Si: silicon with 3 As added and 4 Si removed, in charge state +1, structure 1455d5
functional: PBEsol
ΔE vs. initial structure: -0.48 eV